1. ScAl(BO3)2 [R-3]: HSE06 calculated band gap 6.4 eV
2. Ho2Hg [Pnma]: r2SCAN formation energy -0.5 eV per atom